{"formula": "ScCu2GaO4", "sg": "P-3m1", "case": "(11-20) surface, 6.2 Å film", "xc": "PBEsol", "surface formation energy [J m⁻²]": 0.96}